Simulation summary

* (0001) surface of α-quartz (SiO2) with 9.7 geminal silanol groups per nm², Cl atom (bonded to Mo; one of 4 alike) of intact adsorbed MoOCl4, areal coverage of 0.70 per square nanometer: r2SCAN+rVV10 Cl-Mo bond distance 2.32 Å, height relative to the topmost heavy atom of the surface before adsorption 2.0 Å